| compound | space group | case | theory | remark | E_vac − E_CBM [eV] |
|---|---|---|---|---|---|
| LaBS3 (100) | P2_1/m, #11 | film thickness 15.1 Å | DFT-PBEsol | - | 4.18 |
| AuLiH2 (11-20) | R-3m, #166 | film thickness 4.7 Å | mTASK | - | 1.69 |
| MoSSe | Pmma | sheet, 2 layers | DFT (LDA) | - | 4.36 |
| AlIn5As6 (10-10) | P31m, #157 | film thickness 19.1 Å | DFT (LDA) | - | 4.62 |
| lithia (001) | P4_2/mnm, #136 | film thickness 13.8 Å | HISS | - | 1.23 |
| barium copper sulfur fluoride | - | slab model of the (100) surface, ca. 8 Å thick, outermost fluorine exchanged for bromine | DFT-PBEsol | - | 3.20 |
| LiO2Cl | - | Br substitutional on Cl in a sheet, 1 of 8 replaced | DFT-PBEsol | doubtful | 2.34 |
| AlGaN2 (100) | Pca2_1, #29 | film thickness 13.6 Å | TPSS | - | 3.31 |
| HfSn2Se6 | R-3 | sheet, 1 layer | mBEEF | - | 5.81 |
| SnPb4S3Se2 (010) | Cm, #8 | film thickness 4.2 Å | DFT-PBEsol | - | 3.24 |
| CsAuSe2S | C2/c | (001) surface, 3.5 Å film | DFT-PBEsol | - | 2.92 |
| yttrium fluoroselenide (11-20) | P6_3/mmc, #194 | film thickness 7.9 Å | r2SCAN+SOC | - | 3.17 |